Simulation summary

anti-Ruddlesden-Popper Ba4Sb2O [I4/mmm]
functional: r2SCAN+rVV10
B/G: 1.70
longitudinal sound velocity vL: 3.64 km s⁻¹
sound velocity vT (shear mode): 2.09 km s⁻¹
average sound velocity: 2.32 km s⁻¹
θ_Debye: 209 K
glass limit of κ_lat: 0.40 W/m·K

monoclinic CaSc₂Zr₃N₆ [C2/m, #12]
functional: DFT-r2SCAN
remark: metallic, and in good metals electrons carry most of the heat
B/G: 1.33
longitudinal sound velocity vL: 8.80 km s⁻¹
sound velocity vT (shear mode): 5.39 km s⁻¹
average sound velocity: 5.95 km s⁻¹
θ_Debye: 770 K
glass limit of κ_lat: 2.1 W/m·K

monoclinic Y₂Pt₆Ga [C2/m, #12]
functional: DFT-r2SCAN
Re εr at 633 nm wavelength: -1.0
Im(ε) at 633 nm: 26

tetragonal Rh₅Cu₂SiB₂ [P4/mbm, #127]
functional: DFT-r2SCAN
density of states at the Fermi level: 0.39 per eV per atom

cubic Ca₆Ge₂O [Fm3̄m, #225]
functional: DFT-r2SCAN
formation energy relative to the convex hull: 90 meV per atom
cohesive energy per atom: 3.69 eV per atom
calculated density: 3.05 g/cm^3

rhombohedral ordered NaBr₀.₅Cl₀.₅ [R3̄m, #166]
functional: r2SCAN + SOC
hole-band spin splitting: 0.00 meV
VB spin-splitting coefficient α: 0.00 eV Å
spin splitting of the conduction band: 0.00 meV
conduction-band spin-splitting coefficient α: 0.00 eV Å

monoclinic NiH₃IO₆·6H₂O [Pc, #7]
functional: r2SCAN+rVV10
average QTAIM charge of Ni: 1.40 e
average QTAIM charge of H: 0.64 e
average QTAIM charge of I: 3.66 e
average QTAIM charge of O: -1.22 e

orthorhombic Bi₂Se₂S [Immm, #71]
functional: r2SCAN+rVV10
electron effective mass m*: 0.11 m_0

rhombohedral CaAu₂Ga [R3̄m, #166]
functional: DFT-r2SCAN
computed Eg (with SOC): 0.00 eV

Ba7Cu3H17 [P31c]
functional: DFT-r2SCAN
EFG Vzz (Cu): 0.53 ×10²¹ V/m²
η of the EFG at Cu: 0.97
unsigned quadrupole coupling constant (QCC) of Cu: 2.80 MHz
highest zero-field quadrupole resonance frequency of the Cu nuclei: 1.60 MHz

BaIn2Te4 [Cccm]
functional: r2SCAN+rVV10
electron effective mass m*: 0.29 m_0

hexagonal LaNi₃Si₂ [P6₃/mmc, #194]
functional: DFT-r2SCAN
interband contribution to ε2 at 0.5 eV: 65
interband contribution to ε2 at 0.75 eV: 36
interband contribution to ε2 at 1 eV: 25
interband contribution to ε2 at 1.25 eV: 17
interband contribution to ε2 at 1.5 eV: 12
interband contribution to ε2 at 2 eV: 14

triclinic LiNp₅S₈ [P1, #1]
functional: DFT-r2SCAN
DOS effective mass md* of the conduction band: 2.8 m_0
conduction-band effective DOS at 300 K: 1.2e+20 cm⁻³
CB1–CB2 separation within the CBM spin channel: 0.04 eV
absolute energy difference between the majority- and minority-spin conduction band edges: 0.27 eV
valence-band hole effective mass: 7.0 m_0
valence-band density-of-states effective mass: 5.3 m_0

triclinic US₂O₉ [P1̄, #2]
functional: DFT-r2SCAN
U 6d PDOS per atom integrated over occupied states: 1.6
normalized first moment of the occupied U 6d projected density of states about the VBM: -3.54 eV
U 5f PDOS per atom integrated over occupied states: 2.7
normalized first moment of the occupied U 5f projected density of states about the VBM: -1.39 eV
S 3p PDOS per atom integrated over occupied states: 1.3
normalized first moment of the occupied S 3p projected density of states about the VBM: -6.45 eV

monoclinic Sc₄BiSbTe₂ [P2/m, #10]
functional: r2SCAN+rVV10
elastic shear modulus: 40.0 GPa
E-modulus: 100 GPa
Poisson ratio: 0.25
calculated density: 6.21 g/cm^3
incompressibility K: 68.0 GPa
AU: 1.2

Bi2CuRuO6 [P21/c]
functional: r2SCAN shifted to the HSE06 gap
refractive index n (λ → ∞): 3.22
ε_inf: 10.3
birefringence Δn at long wavelengths: 0.843
birefringence (λ = 589 nm): 2.991
threshold energy for direct absorption of 1 per micrometer: 1.66 eV
computed absorption onset relative to the band gap: 0.18 eV

Cs2RbSb2Cl9 [P-3m1]
functional: r2SCAN+rVV10
mean Bader basin volume V_Bader of Cs: 37.8 Å^3
mean Bader basin volume V_Bader of Rb: 31.8 Å^3
mean Bader basin volume V_Bader of Sb: 18.0 Å^3
mean Bader basin volume V_Bader of Cl: 33.2 Å^3

tetragonal V₃W₂Ru [P4/mmm, #123]
functional: DFT-r2SCAN
density of states at the Fermi level: 0.53 per eV per atom

tetragonal Ir₃Zn₅ [I4/mmm, #139]
functional: DFT-r2SCAN
Drude plasma frequency: 5.69 eV
Fermi-surface rms average of vF: 8.22 ×10⁵ m/s
ρλ: 12.9 ×10⁻¹⁶ Ω m²
min. plasma freq.: 5.15 eV
highest plasma frequency ωp in any direction: 5.95 eV
ρ × λ (best axis): 11.5 ×10⁻¹⁶ Ω m²

NiZn2Ga [P63/mmc]
functional: DFT-r2SCAN
Ga 4p PDOS per atom integrated over occupied states: 3.0
occupied Ga 4p band center relative to the Fermi level: -3.86 eV

monoclinic LiCeO₂ [P2₁/c, #14]
functional: r2SCAN+U
μ_0M_s: 0.23 T

tetragonal ordered TiCo₂Ga₀.₅Al₀.₅ [P4/mmm, #123]
functional: DFT-r2SCAN
B0: 175 GPa

cubic LaMn₃Ga₄O₁₂ [Im3̄, #204]
functional: r2SCAN+U
highest zero-field quadrupole resonance frequency of the O nuclei: 1.19 MHz

HfTa5 [Cmmm]
functional: DFT-r2SCAN
average QTAIM charge of Hf: 0.91 e
average QTAIM charge of Ta: -0.18 e